DFT results

Ta6Te2Se [Pmmn] was studied in r2SCAN+rVV10, where its net spin moment equals 0.00 μB per atom.
Within r²SCAN, MoDyO4Cl [C2/m, #12] is found to have an enthalpy of formation of -2.75 eV per atom.
NaLiF2 [I41/amd] was studied in r²SCAN, where its volume per atom equals 10.2 Å³ per atom.
PdBaLiSi2 [P4/nmm, #129] was studied in r2SCAN+rVV10, where its enthalpy of formation equals -0.54 eV per atom.
CoNbTe2 [Pmna] was studied in r2SCAN+rVV10, where its net spin moment equals 0.00 μB per atom.
O3-type CrNaS2 [R-3m, #166] (start: HSE06) was studied in DFT (HSE06), where its HSE06 starting-point band gap for G0W0 equals 2.37 eV.
Cr2AlLiN4 [Pnnm, #58] was studied in r²SCAN, where its crystallographic density Dx equals 5.13 g/cm³, its decomposition energy ΔEd (compound minus competing phases) equals 120 meV atom⁻¹ and its cohesive energy Ec equals 4.78 eV per atom.
Hf2PdCu [Amm2] was studied in GGA-PBE, where its volume per atom equals 18.1 Å³ per atom.
FeNi2F6 [P42/mnm, #136] was studied in r2SCAN+U, where its crystallographic density Dx equals 4.60 g/cm³ and its decomposition energy ΔEd (compound minus competing phases) equals 4 meV atom⁻¹.
KIO3 [R3c, #161] was studied in an optimally tuned hybrid (PBE-based, with a spin-orbit correction), where its calculated difference between the minimum direct gap and the fundamental gap with the optimally tuned hybrid functional equals 0.00 eV.
Sc7Mn2S10 [C2/m, #12] was studied in r²SCAN, where its largest atom-resolved magnetic moment equals 4.19 μB, its net magnetization equals 0.00 T, its spin polarization ratio at the Fermi energy (absolute value) equals 0.0 % and its energy change from FM to the most stable non-FM ordering equals -4 meV per magnetic atom.
Within GGA-PBE, PdLa2BaO5 [P4/mbm, #127] is found to have a volume per atom of 15.9 Å³ per atom.